Calculated properties

formula	space group	case	method	remark	result	measured
wurtzite BeTe	-	-	HSE06	-	calculated widest gap in the density of states around EF 2.894 eV; calculated energy of the lowest unoccupied state relative to the highest occupied state 2.894 eV	BeTe (zinc blende, F-43m): band gap = 2.8 eV (300 K, indirect, optical reflection)
SiGe	R-3m	-	LDA	-	calculated widest gap in the density of states around EF 0.331 eV; calculated energy of the lowest unoccupied state relative to the highest occupied state 0.331 eV	Si0.5Ge0.5 (alloy, amorphous): optical gap = 1.45 eV (film, hydrogenated a-Si,Ge:H, about 50 at.% Ge, glow discharge, Tauc plot)
SnSi5Ge6	Pmm2	-	GFN1-xTB (tight binding)	-	calculated widest gap in the density of states around EF 0.276 eV; calculated energy of the lowest unoccupied state relative to the highest occupied state 0.276 eV	-
Zn4SSeTe2	P3m1	-	HSE06@PBE	-	calculated widest gap in the density of states around EF 1.294 eV; calculated energy of the lowest unoccupied state relative to the highest occupied state 1.294 eV	-
Al2SeS	-	neutral Se vacancy (V_{Se}) in a sheet, periodic cell with 36 atoms	HSE03	-	calculated widest gap in the density of states around EF 1.860 eV; calculated energy of the lowest unoccupied state relative to the highest occupied state 1.860 eV	-
LiH	Fm-3m	substitutional Ni impurity at the Li site (Ni_{Li}), 6.25% Ni-doped	r2SCAN	-	calculated widest gap in the density of states around EF 0.566 eV; calculated energy of the lowest unoccupied state relative to the highest occupied state 0.000 eV	-
Bi2InSbS2Te4	-	substitutional Pb impurity at the Bi site (Pb_{Bi}) (site 2 of 2) in a sheet, site fraction 1/4	HSE06	doubtful	calculated widest gap in the density of states around EF 1.109 eV; total spin magnetic moment of the cell 0.500 μB; largest local magnetic moment (spin contribution) 0.061 μB	-
SnGe4Si7	Cm	-	LAK	-	calculated widest gap in the density of states around EF 0.683 eV; calculated energy of the lowest unoccupied state relative to the highest occupied state 0.683 eV	-
SiC	I-4m2	substitutional P impurity at the C site (P_{C}), doped at 1 in 16, biaxially strained by +1% in the (001) plane	PBEsol0	-	calculated widest gap in the density of states around EF 1.514 eV; calculated energy of the lowest unoccupied state relative to the highest occupied state 0.000 eV	undoped SiC (4H, P63mc): band gap = 3.3 eV
InGa3Al2N6	Cm	P substituting for N (site 1 of 6), 1 in 12	HSE06@PBE	-	calculated widest gap in the density of states around EF 1.973 eV; calculated energy of the lowest unoccupied state relative to the highest occupied state 1.973 eV	-
MgCdHgTe3	P3m1	-	PBEsol	-	calculated widest gap in the density of states around EF 0.291 eV; calculated energy of the lowest unoccupied state relative to the highest occupied state 0.291 eV	-
Zn3SeTe2	Cm	substitutional Ga impurity at the Zn site (Ga_{Zn}) (site 5 of 6), 16.7% Ga-doped	PBEsol	-	calculated widest gap in the density of states around EF 0.662 eV; calculated energy of the lowest unoccupied state relative to the highest occupied state 0.000 eV	-
In3GaO6	R3	-	PBE+D3	-	calculated widest gap in the density of states around EF 1.081 eV; calculated energy of the lowest unoccupied state relative to the highest occupied state 1.081 eV	-
InGaAlN3	P3m1	substitutional C impurity at the N site (C_{N}) (next to 1 Al and 3 Ga), 5.56% C-doped	HSE06	doubtful: the k-mesh, or the interpolation on it, may be too coarse	calculated widest gap in the density of states around EF 1.663 eV; total spin magnetic moment of the cell 0.000 μB; largest local magnetic moment (spin contribution) 0.069 μB	-
NaOH	Pbcm	neutral H vacancy (V_{H}), periodic cell with 24 atoms	PBE0@PBE	doubtful	calculated widest gap in the density of states around EF 3.119 eV	-
InGa4AlN6	P3m1	neutral N vacancy (V_{N}) (site 2 of 6), periodic cell with 36 atoms	PBE	-	calculated widest gap in the density of states around EF 0.953 eV; calculated energy of the lowest unoccupied state relative to the highest occupied state 0.000 eV	-